Computed values

* Al5As3Se3 (Pm), neutral Al vacancy (next to 4 As), 33-atom cell: r²SCAN+rVV10 (remark: doubtful: the moment doesn't fit the electron count, so bands are partly filled on this k-mesh) total magnetic moment per cell 2.673 μB, max. atomic spin moment ms 0.279 μB
* delafossite ScCuO2 (No. 166), substitutional As impurity at the O site (As_O), dopant: As, 7.14%: LDA+U total magnetic moment per cell 1 μB, max. atomic spin moment ms 0.246 μB
* BiRuF6 (No. 148), substitutional Sn impurity at the Ru site (Sn_Ru), 1/4 substitution: N12 total magnetic moment per cell 2 μB, max. atomic spin moment ms 0.565 μB
* SnGe5 (No. 186), substitutional Bi impurity at the Ge site (Bi_Ge) (site 4 of 5), 1/40 substitution: DFT-PBEsol (remark: doubtful) total magnetic moment per cell 0.370 μB, max. atomic spin moment ms 0.010 μB